rhombohedral HgZnS2 (R3m) by DFT-PBE -> lattice constant a 4.029 Å, unit cell dimension c 19.99 Å
cubic Si3Ge5 (P-43m), substitutional bismuth on the germanium site (Bi_{Ge}) (next to 4 Ge), 1 of 20 replaced by DFT-PBE -> lattice constant a 5.703 Å, average distance from the dopant site to its 4 nearest neighbors 2.732 Å, relative change in volume per atom 2.951 %
TaZrCN (P4/mmm), Se substituting for N, 1 in 8 by DFT-PBEsol -> lattice constant a 3.218 Å, unit cell dimension c 4.581 Å, average distance from the dopant site to its 6 nearest neighbors 2.492 Å, relative change in volume per atom 4.176 %
tetragonal RhCuAl6 (P4/mmm), substitutional germanium on the aluminum site (Ge_{Al}) (next to 9 Al and 4 Rh), 1 of 24 replaced by DFT-PBEsol -> lattice constant a 2.801 Å, unit cell dimension c 15.22 Å, average distance from the dopant site to its 13 nearest neighbors 2.802 Å, relative change in volume per atom -0.155 %
Ga3Al5As4Sb4 (P3m1), Be substituting for Al (site 4 of 5), 20% Be by DFT-PBEsol -> lattice constant a 4.114 Å, unit cell dimension c 27.43 Å, average distance from the dopant site to its 4 nearest neighbors 2.388 Å, relative change in volume per atom -3.265 %
rhombohedral GaAlN2 (R-3m), substitutional carbon on the nitrogen site (C_{N}) (next to 6 Al), doped with 6.25% carbon by DFT-PBEsol -> lattice constant a 2.928 Å, unit cell dimension c 28.91 Å, average distance from the dopant site to its 6 nearest neighbors 2.065 Å, relative change in volume per atom 1.058 %
rhombohedral CoPtSi4 (R-3m) by DFT-PBEsol -> lattice constant a 3.870 Å, unit cell dimension c 19.58 Å
orthorhombic HfGeO4 (Cmmm), substitutional fluorine on the oxygen site (F_{O}) (next to 1 Ge and 2 Hf), 12.5% F-doped, at a (010) biaxial strain of -0.8% (ordered structure's axes) by DFT-PBEsol -> lattice constant a 6.453 Å, unit-cell edge length b 6.639 Å, unit cell dimension c 3.019 Å, average distance from the dopant site to its 3 nearest neighbors 2.129 Å, relative change in volume per atom -0.269 %